DFT results

Formula & System & Theory & Remark & Result \\
\hline
gaseous NiCl2(py) & name: dichloro(pyridine)nickel & ωB97M-V//ωB97X-D3(BJ) & a ground state's spin is unsure; spin-contaminated & change in the cation's energy on relaxing from the neutral's geometry -0.39 eV \\
gaseous MoCl2I & name: dichloroiodomolybdenum & ωB97M-V//ωB97X-D3(BJ) & - & change in the cation's energy on relaxing from the neutral's geometry -0.20 eV; change in the anion's energy on relaxing from the neutral's geometry -0.65 eV \\
gaseous GeMe2F2 & name: difluorodimethylgermane & ωB97M-V//ωB97X-D3(BJ) & - & change in the cation's energy on relaxing from the neutral's geometry -0.70 eV \\
gaseous SiH2MeCl & name: chloro(methyl)silane & ωB97M-V//ωB97X-D3(BJ) & - & change in the cation's energy on relaxing from the neutral's geometry -0.63 eV \\
gaseous Al(iPr)Cl2 & name: dichloro(isopropyl)aluminium & ωB97M-V//ωB97X-D3(BJ) & - & change in the cation's energy on relaxing from the neutral's geometry -0.94 eV \\
gaseous CrO2Br & name: bromodioxochromium & ωB97M-V//ωB97X-D3(BJ) & a ground state's spin is unsure; spin-contaminated & change in the cation's energy on relaxing from the neutral's geometry -0.38 eV \\
gaseous S3 & name: trisulfur & ωB97M-V//ωB97X-D3(BJ) & - & change in the cation's energy on relaxing from the neutral's geometry (the cation is rearranged) -0.69 eV; change in the anion's energy on relaxing from the neutral's geometry -0.16 eV \\
gaseous MoO2Br & name: bromodioxomolybdenum & ωB97M-V//ωB97X-D3(BJ) & - & change in the cation's energy on relaxing from the neutral's geometry -0.32 eV \\